[rev-vdW-DF2] NbVTe4 (P-3m1, trigonal), SL with (m, n) = (2, 2): electronic density of states near the Fermi level (within about 0.4 eV) = 0.759 states/eV per atom, spin polarisation of the electronic states near the Fermi level = 15.11 %, highest spin moment of any atom = 0.823 μB
[DFT (r2SCAN)] CuAgSc2S4 (P222_1, orthorhombic), SL with (m, n) = (2, 2): volume per atom = 22.4 Å3/atom
[HSE12s] SrCaVO3 (P2/c, monoclinic), SL with (m, n) = (2, 2) (remark: not the ground state): calculated bandgap energy = 2.52 eV
[optPBE-vdW] silver thiogallate (AgGaS2) (P-4m2, tetragonal): c44 = 22.33 GPa, Poisson's ratio ν_H in the Hill approximation = 0.354, speed of sound (longitudinal, polycrystalline) = 4.345 km s⁻¹, aggregate shear-wave velocity V_S = 2.068 km s⁻¹, θ_D from elastic constants = 245.9 K; vs experimental value: AgGaS2 (I-42d): Poisson's ratio 0.37, Debye temperature 255 K (T -> 0 K)
[PET-OMat-S (machine-learned potential)] La2MnRh2 (Immm, orthorhombic): E_form = -0.49 eV/atom
[SevenNet-0 (machine-learned potential)] Nb6CoRh (P-4m2), 2 + 2 superlattice: Hill shear modulus = 48.24 GPa, E_Hill = 134.0 GPa, Poisson's ratio ν_H in the Hill approximation = 0.389, speed of sound (longitudinal, polycrystalline) = 5.492 km s⁻¹, aggregate shear-wave velocity V_S = 2.340 km s⁻¹, θ_D from elastic constants = 306.6 K
[DFT (r2SCAN)] Zr3CuAuIn (Pmma, orthorhombic), SL with (m, n) = (2, 2): electronic density of states near the Fermi level (within about 0.4 eV) = 0.858 states/eV per atom
[PET-OMAD-S (machine-learned potential)] InAg3Sb (Pmmn, orthorhombic): K_0 = 77 GPa
[DFT (r2SCAN)] TiCrAu10 (Pmma, orthorhombic), SL with (m, n) = (2, 2): volume per atom = 17.3 Å3/atom
[PET-OMAD-S (machine-learned potential)] InSnCu2 (P-3m1, trigonal), SL with (m, n) = (2, 2): Hill shear modulus = 26.51 GPa, E_Hill = 71.95 GPa, Poisson's ratio ν_H in the Hill approximation = 0.357, speed of sound (longitudinal, polycrystalline) = 3.807 km s⁻¹, aggregate shear-wave velocity V_S = 1.796 km s⁻¹, θ_D from elastic constants = 228.7 K
[DFT-PBEsol] PdRu (P-3m1, trigonal), SL with (m, n) = (4, 4): electronic density of states near the Fermi level (within about 0.4 eV) = 1.221 states/eV per atom
[DFT-PBEsol] L12 TiPt3 (Pm-3m, cubic) (remark: doubtful: the average over energy may be far from the value at the Fermi level itself, and can even change the other way): electronic density of states near the Fermi level (within about 0.4 eV) = 0.735 states/eV per atom
[PET-OMAD-S+D3(BJ) (machine-learned potential)] cesium tetrachloroaurate(III) (CsAuCl4) (C2/c, monoclinic): E_form = -1.06 eV/atom
[DFT (r2SCAN)] ordered Cd0.5Hg0.5CN2 (R-3m, rhombohedral), SL with (m, n) = (1, 1): E_form = 0.21 eV/atom
[r2SCAN+D3(BJ)] CaMgSbI, sheet: IP = 5.44 eV
[HSEsol] A15 Nb3Te: volume per atom = 17.6 Å3/atom